Calculated properties

[harmonic transition-state theory on rev-vdW-DF2] reaction Mo(PhEt)* → Mo* + PhEt* on Mo(111), PhEt: ethylbenzene (remark: this method missed its lab check on barriers; no saddle, as the path falls straight to the products): log₁₀ of the forward rate constant kf (s⁻¹) at 200 °C = 6.1, log₁₀ of the forward rate constant kf (s⁻¹) at 300 °C = 7.1, log₁₀ of the forward rate constant kf (s⁻¹) at 400 °C = 7.8, log₁₀(k_−1/s⁻¹), reverse step, per site with θ = 1 for each reacting adsorbate, T = 300 °C = 11.2
[harmonic transition-state theory on rev-vdW-DF2] the reaction Ru(cyclo[C(CH2CH3)CCHCHCH])(dmpd)* → Ru(dmpd)* + cyclo[C(CH2CH3)CCHCHCH]* on Ru(10-15), dmpd: 2,4-dimethylpentadienyl (remark: this method missed its lab check on barriers): log₁₀ of the forward rate constant kf (s⁻¹) at 200 °C = 3.3, log₁₀ of the forward rate constant kf (s⁻¹) at 300 °C = 5.1, log₁₀ of the forward rate constant kf (s⁻¹) at 400 °C = 6.4, log₁₀(k_−1/s⁻¹), reverse step, per site with θ = 1 for each reacting adsorbate, T = 300 °C = 0.5